Computed values

Q: What does r2SCAN with a full core hole give for an O atom (neighbours In at 2.07 Å (which has 4 O), In at 2.14 Å (5 O), In at 2.17 Å (5 O); 2.42 Å from the defect) at an O vacancy (charge 0; the missing O was bonded to 4 In; nearest metals In at 1.8 Å, In at 2.0 Å, In at 2.4 Å, In at 2.7 Å and In at 3.9 Å) in amorphous 10:1:1 indium-gallium-zinc oxide (broadening width 1 eV, energies corrected to reproduce the experimental peak in ZnO) (remark: such values missed their lab check; a learned potential made the glass)?
A: The O K-edge onset energy (σ = 0.25 Mb) is 530.80 eV, the centroid energy of the O K-edge absorption spectrum between 528 and 548 eV is 538.01 eV, the O K-edge XAS peak position (1st of 4 peaks) is 532.6 eV, the energy position of oxygen K-edge XANES peak 2 of 4 is 536.8 eV, the energy of the 3rd of 4 absorption maxima at the oxygen K edge is 538.2 eV and the O K-edge XANES peak energy (peak 4 of 4) is 539.9 eV.

Q: What does LAK with a full core hole on r2SCAN geometries give for an O atom (neighbours Ga at 1.81 Å (which has 4 O), Zn at 1.90 Å (4 O), Zn at 1.95 Å (4 O)) in low-density non-crystalline InGaZnO₄ (mass density 5.24 g/cm³) (melt-quench model no. 6, without defects, 1 eV smearing, energy calibration from the experimental ZnO peak position) (remark: such values missed their lab check; a learned potential made the glass)?
A: The O K-edge onset energy (σ = 0.25 Mb) is 531.89 eV, the centroid energy of the O K-edge absorption spectrum between 528 and 548 eV is 538.63 eV, the O K-edge XAS peak position (1st of 3 peaks) is 535.4 eV, the energy position of oxygen K-edge XANES peak 2 of 3 is 539.9 eV and the energy of the 3rd of 3 absorption maxima at the oxygen K edge is 542.0 eV.

Q: What does LAK with a full core hole on r2SCAN geometries give for an O atom (neighbours Ga at 1.81 Å (which has 4 O), In at 2.05 Å (6 O), In at 2.08 Å (6 O); 3.52 Å from the defect) at an O vacancy (charge +2; the missing O was bonded to 2 In and 1 Ga; nearest metals Ga at 1.9 Å, In at 2.5 Å, In at 2.8 Å, In at 3.2 Å and In at 3.6 Å) in a-In-Ga-O (cation ratio In:Ga = 2:1) (broadening width 1 eV, energies corrected to reproduce the experimental peak in ZnO) (remark: such values missed their lab check; a learned potential made the glass; includes a lasting rearrangement of the glass)?
A: The O K-edge onset energy (σ = 0.25 Mb) is 532.47 eV, the centroid energy of the O K-edge absorption spectrum between 528 and 548 eV is 538.96 eV, the O K-edge XAS peak position (1st of 2 peaks) is 534.0 eV and the energy position of oxygen K-edge XANES peak 2 of 2 is 537.6 eV.

Q: What does r2SCAN with half a core hole give for an O atom (neighbours Zn at 2.11 Å (which has 5 O), In at 2.14 Å (6 O), In at 2.16 Å (5 O), In at 2.23 Å (6 O)) in amorphous In-Zn oxide (In:Zn = 5:1) (defect-free, quenched sample 6, 1 eV broadening, energy scale calibrated to ZnO's measured peak) (remark: such values missed their lab check; a learned potential made the glass)?
A: The O K-edge onset energy (σ = 0.25 Mb) is 531.43 eV, the centroid energy of the O K-edge absorption spectrum between 528 and 548 eV is 538.30 eV, the O K-edge XAS peak position (1st of 3 peaks) is 533.6 eV, the energy position of oxygen K-edge XANES peak 2 of 3 is 537.7 eV and the energy of the 3rd of 3 absorption maxima at the oxygen K edge is 543.1 eV.

Task: estimate the LAK with a full core hole on r2SCAN geometries result for an O atom (neighbours Ga at 1.80 Å (which has 4 O), Zn at 1.94 Å (4 O), Zn at 1.98 Å (4 O)) in amorphous In-Ga-Zn oxide (In:Ga:Zn = 1:3:2) (defect-free, quenched sample 8, 1 eV broadening, energy scale calibrated to ZnO's measured peak) (remark: such values missed their lab check; a learned potential made the glass).
Answer: O K-edge onset energy (σ = 0.25 Mb) 532.04 eV, centroid energy of the O K-edge absorption spectrum between 528 and 548 eV 538.37 eV, O K-edge XAS peak position (1st of 2 peaks) 535.3 eV and energy position of oxygen K-edge XANES peak 2 of 2 542.2 eV

Q: What does LAK with a full core hole on r2SCAN geometries give for the mean spectrum of 64 random O atoms in amorphous 1:1:2 indium-gallium-zinc oxide (pristine structure, 1 eV smearing, energy scale set by matching the ZnO peak to experiment) (remark: such values missed their lab check; a learned potential made the glass)?
A: The O K-edge onset energy (σ = 0.25 Mb) is 531.92 eV, the centroid energy of the O K-edge absorption spectrum between 528 and 548 eV is 538.51 eV and the O K-edge absorption peak energy (single peak) is 534.4 eV.

Q: What does LAK with a full core hole on r2SCAN geometries give for the mean spectrum of 8 random O atoms in amorphous 1:4:1 indium-gallium-zinc oxide (melt-quench model no. 1, without defects, 1 eV smearing, energy calibration from the experimental ZnO peak position) (remark: such values missed their lab check; a learned potential made the glass)?
A: The O K-edge onset energy (σ = 0.25 Mb) is 532.63 eV, the centroid energy of the O K-edge absorption spectrum between 528 and 548 eV is 538.59 eV and the O K-edge absorption peak energy (single peak) is 534.9 eV.

Q: What does LAK with a full core hole on r2SCAN geometries give for an O atom (of a hydroxyl; neighbours Ga at 1.87 Å (which has 4 O), In at 2.17 Å (6 O); H at 0.983 Å; 0.98 Å from the defect) at interstitial H (charge +1; as a hydroxyl; nearest metals Ga at 2.3 Å, In at 2.6 Å, In at 2.8 Å, Ga at 3.1 Å and In at 3.2 Å) in amorphous In-Ga-Zn oxide (In:Ga:Zn = 2:1:1) (1 eV broadening, energy scale calibrated to ZnO's measured peak) (remark: such values missed their lab check; a learned potential made the glass; includes a lasting rearrangement of the glass)?
A: The O K-edge onset energy (σ = 0.25 Mb) is 534.01 eV, the centroid energy of the O K-edge absorption spectrum between 528 and 548 eV is 539.41 eV, the O K-edge XAS peak position (1st of 2 peaks) is 537.1 eV and the energy position of oxygen K-edge XANES peak 2 of 2 is 539.2 eV.

Q: What does r2SCAN with half a core hole give for an O atom (neighbours Ga at 1.85 Å (which has 4 O), Zn at 1.86 Å (4 O), In at 2.06 Å (5 O); 2.32 Å from the defect) at an O vacancy (charge +2; the missing O was bonded to 1 In, 2 Ga and 1 Zn; nearest metals In at 2.3 Å, Zn at 2.4 Å, Ga at 2.6 Å, Ga at 2.7 Å and Ga at 3.1 Å) in amorphous 3:2:1 indium-gallium-zinc oxide (broadening width 1 eV, energies corrected to reproduce the experimental peak in ZnO) (remark: such values missed their lab check; a learned potential made the glass)?
A: The O K-edge onset energy (σ = 0.25 Mb) is 532.18 eV, the centroid energy of the O K-edge absorption spectrum between 528 and 548 eV is 538.87 eV, the O K-edge XAS peak position (1st of 2 peaks) is 537.3 eV and the energy position of oxygen K-edge XANES peak 2 of 2 is 543.4 eV.

Q: What does r2SCAN with a full core hole give for an O atom (neighbours Ga at 1.85 Å (which has 4 O), Ga at 1.88 Å (4 O), Zn at 1.97 Å (4 O)) in amorphous Ga-Zn oxide (Ga:Zn = 2:1) (defect-free, quenched sample 8, rearranged to a lower form, 1 eV broadening, energy scale calibrated to ZnO's measured peak) (remark: such values missed their lab check; a learned potential made the glass)?
A: The O K-edge onset energy (σ = 0.25 Mb) is 532.88 eV, the centroid energy of the O K-edge absorption spectrum between 528 and 548 eV is 538.63 eV, the O K-edge XAS peak position (1st of 2 peaks) is 534.1 eV and the energy position of oxygen K-edge XANES peak 2 of 2 is 545.1 eV.

Task: estimate the LAK with a full core hole on r2SCAN geometries result for a random O atom in amorphous 2:1:2 indium-gallium-zinc oxide (free of defects) (remark: such values missed their lab check; a learned potential made the glass).
Answer: ⟨E_onset⟩ of the O K edge (mean of 56 sites, σ_abs = 0.25 Mb, broadening 1 eV, aligned to exp. ZnO peak) 531.90 eV, lowest O K-edge XAS onset energy among 56 sites (at a cross section of 0.25 Mb, broadened by 1 eV, aligned to the experimental ZnO peak) 530.90 eV, 56-site maximum of the O K-shell photoabsorption threshold Eth (0.25 Mb crossing, 1 eV smearing, calibrated to the experimental ZnO peak position) 532.96 eV, 1σ scatter of the O K-edge XAS onset over 56 sites 0.52 eV and average O K-edge XAS onset for the 5 atoms with 2 Ga and 1 Zn nearest neighbors (σ_abs = 0.25 Mb, 1 eV broadening, calibrated against the measured peak of ZnO) 532.56 eV

Q: What does LAK with a full core hole on r2SCAN geometries give for an O atom (neighbours Ga at 1.88 Å (which has 5 O), Ga at 1.92 Å (5 O), In at 2.06 Å (5 O)) in a-In-Ga-O (cation ratio In:Ga = 1:2) (melt-quench model no. 8, without defects, 1 eV smearing, energy calibration from the experimental ZnO peak position) (remark: such values missed their lab check; a learned potential made the glass)?
A: The O K-edge onset energy (σ = 0.25 Mb) is 532.32 eV, the centroid energy of the O K-edge absorption spectrum between 528 and 548 eV is 539.08 eV, the O K-edge XAS peak position (1st of 3 peaks) is 534.5 eV, the energy position of oxygen K-edge XANES peak 2 of 3 is 537.0 eV and the energy of the 3rd of 3 absorption maxima at the oxygen K edge is 540.5 eV.

Q: What does r2SCAN with a full core hole give for an O atom (neighbours Ga at 1.86 Å (which has 4 O), Ga at 1.86 Å (4 O), Ga at 1.93 Å (4 O)) in amorphous Ga2O3 (defect-free, quenched sample 6, 1 eV broadening, energy scale calibrated to ZnO's measured peak) (remark: such values missed their lab check; a learned potential made the glass)?
A: The O K-edge onset energy (σ = 0.25 Mb) is 533.44 eV, the centroid energy of the O K-edge absorption spectrum between 528 and 548 eV is 538.78 eV, the O K-edge XAS peak position (1st of 2 peaks) is 534.9 eV and the energy position of oxygen K-edge XANES peak 2 of 2 is 538.0 eV.